| Compound | Symmetry | System | Functional | Remark | Result |
|---|---|---|---|---|---|
| Ge$_2$Ni$_2$PtRh | P4mm, tetragonal | Al at the Ge position (next to 4 Ni, 4 Pt and 1 Rh), dopant: Al, 12.5% | TPSS | - | electronic DOS in a window of about ±0.4 eV centered on the Fermi energy 0.554 states/eV per atom |
| MoRuV$_2$ | P4/mmm, tetragonal | Ni at the Ru position, 1 in every 8 substituted | HSE06 hybrid DFT | - | electronic DOS in a window of about ±0.4 eV centered on the Fermi energy 0.418 states/eV per atom |
| MgMn2Pd5 | C2/m | Zn substituting for Pd (next to 2 Mg, 4 Mn and 6 Pd), 1 in 20 | BEEF-vdW | - | electronic DOS in a window of about ±0.4 eV centered on the Fermi energy 0.435 states/eV per atom; degree of spin polarisation around E$_F$ 0.35 %; M$_{tot}$ per cell 0.290 μ_B; maximum local spin moment 3.866 μ_B |
| Mo$_5$Ta$_3$ | Im-3m, cubic | neutral Ta vacancy, supercell size: 32 atoms | r2SCAN+D3(BJ)+SOC | - | electronic DOS in a window of about ±0.4 eV centered on the Fermi energy 0.663 states/eV per atom |
| BaCaCu$_2$Si$_2$ | P-3m1, trigonal | Bi at the Si position, 1 in every 8 substituted | AM05 | doubtful | electronic DOS in a window of about ±0.4 eV centered on the Fermi energy 0.564 states/eV per atom |
| CaAu2Zn2Ga2 | R-3m | - | MS0 | - | electronic DOS in a window of about ±0.4 eV centered on the Fermi energy 0.341 states/eV per atom |
| Pt3Cu5 | Cmmm | - | HISS | - | electronic DOS in a window of about ±0.4 eV centered on the Fermi energy 0.318 states/eV per atom |
| GeMn$_8$ | I4/mmm, tetragonal | - | optB88-vdW | - | electronic DOS in a window of about ±0.4 eV centered on the Fermi energy 1.258 states/eV per atom |
| Al$_2$GaY | P4/mmm, tetragonal | - | DFT (PBEsol) | - | electronic DOS in a window of about ±0.4 eV centered on the Fermi energy 0.343 states/eV per atom |
| Hf$_3$N$_4$Zr | P-6m2, hexagonal | neutral Zr vacancy, supercell size: 32 atoms | AM05 | - | electronic DOS in a window of about ±0.4 eV centered on the Fermi energy 0.248 states/eV per atom |
| Mg$_2$Ni$_3$Si Laves phase | - | neutral Ni antisite on the Si site, supercell size: 24 atoms | r2SCAN+rVV10 | - | electronic DOS in a window of about ±0.4 eV centered on the Fermi energy 0.590 states/eV per atom |
| MoSe$_6$V$_2$ | P-1, triclinic | W at the Mo position, 1 in every 4 substituted | rev-vdW-DF2 | - | electronic DOS in a window of about ±0.4 eV centered on the Fermi energy 0.455 states/eV per atom |
| SrRh2O6 | P-31m | neutral Sr interstitial, 27-atom cell | HSE06 hybrid DFT | - | electronic DOS in a window of about ±0.4 eV centered on the Fermi energy 0.083 states/eV per atom; degree of spin polarisation around E$_F$ -98.93 %; M$_{tot}$ per cell 10 μ_B; maximum local spin moment 0.884 μ_B |
| O$_8$VW$_3$ | Immm, orthorhombic | - | WC | - | electronic DOS in a window of about ±0.4 eV centered on the Fermi energy 0.401 states/eV per atom; degree of spin polarisation around E$_F$ -1.07 %; maximum local spin moment 1.335 μ_B |
| permingeatite (Cu$_3$SbSe$_4$) | - | Ti at the Sb position, 1 in every 4 substituted | AM05 | - | electronic DOS in a window of about ±0.4 eV centered on the Fermi energy 0.435 states/eV per atom |
| Al$_6$CoCu$_2$Ni$_3$ | Amm2, orthorhombic | Ga at the Al position (next to 6 Al, 2 Cu and 6 Ni), 1 in every 12 substituted | r2SCAN+rVV10+SOC | - | electronic DOS in a window of about ±0.4 eV centered on the Fermi energy 0.376 states/eV per atom |
| Al$_3$Fe$_2$Mn | P2/m, monoclinic | - | MS0 | - | electronic DOS in a window of about ±0.4 eV centered on the Fermi energy 0.481 states/eV per atom; degree of spin polarisation around E$_F$ -34.24 %; maximum local spin moment 2.429 μ_B |
| Mg6Ga5N | R-3c | Si substituting for Ga (10-fold site), 1 in 10 | r2SCAN+SOC | - | electronic DOS in a window of about ±0.4 eV centered on the Fermi energy 0.264 states/eV per atom |
| Ga$_2$Sc$_5$Te | Fmmm, orthorhombic | Si at the Ga position, 1 in every 8 substituted | r2SCAN meta-GGA | - | electronic DOS in a window of about ±0.4 eV centered on the Fermi energy 1.081 states/eV per atom |
| Al$_3$Pt$_5$ | Pbam, orthorhombic | Au at the Pt position (next to 5 Al and 7 Pt), 1 in every 20 substituted | TM | - | electronic DOS in a window of about ±0.4 eV centered on the Fermi energy 0.312 states/eV per atom |
| CaCu$_2$Mg$_5$ | Immm, orthorhombic | - | HSEsol | - | electronic DOS in a window of about ±0.4 eV centered on the Fermi energy 0.403 states/eV per atom |
| MgLa2MnC | P4/mmm | Ge substituting for C, 1 in 6 | r2SCAN meta-GGA | - | electronic DOS in a window of about ±0.4 eV centered on the Fermi energy 0.682 states/eV per atom; degree of spin polarisation around E$_F$ 2.53 %; M$_{tot}$ per cell 13.48 μ_B; maximum local spin moment 3.216 μ_B |
| theta-Al$_2$Cu | - | Li at the Al position, dopant: Li, 25% | DFT-LDA | - | electronic DOS in a window of about ±0.4 eV centered on the Fermi energy 0.287 states/eV per atom |
| NiAs-type SeTi | - | Ru at the Ti position, 1 in every 18 substituted | DFT (PBEsol) | - | electronic DOS in a window of about ±0.4 eV centered on the Fermi energy 0.684 states/eV per atom |